DFT results

According to HSE06, IrNi<sub>2</sub>GaB in P4/mmm, tetragonal has a bulk modulus of 216 GPa.
According to rVV10, SnPt<sub>2</sub>S<sub>4</sub>Se<sub>2</sub> in P3m1, trigonal has a bulk modulus of 47 GPa.
According to SevenNet-0+D3(BJ) (machine-learned potential), Hf<sub>2</sub>SnS<sub>5</sub>Se in P3m1, trigonal has a bulk modulus of 43 GPa.
At the PBEsol level, K<sub>2</sub>BaCd<sub>2</sub>O<sub>4</sub> in C2/m, monoclinic shows a bulk modulus of 45 GPa.